Simulation summary

Compound, System, Functional, Remark, Result
"SiCO glass without hydrogen (carbon content 9 at.%, represented by Si₄₂C₁₀O₆₄)", "reaction Si-O + NH3 → Si-NH2 + H-O of one molecule with one Si-O bond, site-averaged over 3 representative bonds", rev-vdW-DF2 on r2SCAN+rVV10 geometries, the same calculation in r2SCAN+rVV10 missed its lab check on reaction energies; the glass is a bond-switching model; at some sites the attacked bond doesn't fully break, "reaction energy (from the free gas and the empty glass, negative if favourable) 1.01 eV"
CH₃OH + Cl → CH₃O + HCl reaction with all species adsorbed on Ru(0001), -, RPBE//rev-vdW-DF2, not checked against measurements, reaction energy (each species adsorbed separately) 1.33 eV
clean Mo(110), "reaction HfCl4 → HfCl3* + Cl* at a full inhibitor layer of butylphosphonic acid (bound by BuPO3H2 → PC4H10O3* + ½ H2; 5.9 per nm²), 1.54 nm² supercell", r2SCAN+rVV10, "not checked against measurements; a product has no bond to the surface, and might desorb; includes a rearrangement of the surface; the inhibitors move aside, over an unknown barrier", reaction energy (from the separated reactants to the adsorbed products) -0.17 eV
reaction CuO(Cp)* → Cu(Cp)* + O* on Cu(111), -, rev-vdW-DF2, this method puts whole depositions too far uphill, reaction energy (each species adsorbed separately) 0.03 eV
"SiIOCH(CH₂N(CH₃)₂)(CH₃)_ad → dmap_ad + SiI_ad at the (100) surface of Ni₂Si (δ phase, Ni-terminated, b < a < c)", dmap: 1-dimethylamino-2-propoxide, rev-vdW-DF2, not checked against measurements; a bond is so stretched that an adsorbate may be little more than its pieces, reaction energy (each species adsorbed separately) 0.27 eV
elementary step MoNI* → MoI* + N* over Mo/N-terminated β-Mo₂N(001), -, r2SCAN+rVV10//rev-vdW-DF2, this method puts whole depositions too far uphill, reaction energy (each species adsorbed separately) 0.61 eV
amorphous Si3N4 with 4.3 NH2 and 4.3 NH per nm², "reaction [C2H2N3]* + HfCp(NMe2)3 → NMe2* + [C2H2N3]Hf(C5H5)(NMe2)2 (HfCp(NMe2)3 = (cyclopentadienyl)tris(dimethylamido)hafnium) at a full inhibitor layer of 1,2,4-triazole (bound by triazole + NH2* → C2H2N3* + NH3; 3.4 per nm²), 1.16 nm² cell", ωB97M-V//r2SCAN+rVV10, not checked against measurements; its edge-sharing tetrahedra may be unusually reactive; one patch of a glass that a learned potential made; the separated products may be too high; the slab has a lower form, reaction energy (from the separated reactants to the separated products) -0.93 eV
reaction COH* → OH* + C* on N-terminated ε-TaN(10-11), -, r2SCAN+rVV10//rev-vdW-DF2, not checked against measurements, reaction energy (each species adsorbed separately) -1.46 eV